rock-salt SnS in Fm-3m, Cu substituting for Sn, 1 in 16 by PBEsol => lattice constant a 5.679 Å, doped-site bond distance d_avg, averaged over the 6 nearest neighbours 2.667 Å, relative variation of the volume per atom -3.265 %